1. Li₂NbOsO₆ (#146), (0001)-plane biaxial strain: +2.4%: SevenNet-0 (machine-learned potential) energy relative to the unstrained structure 6.348 meV atom⁻¹, average in-plane stress (tensile positive) 4.003 GPa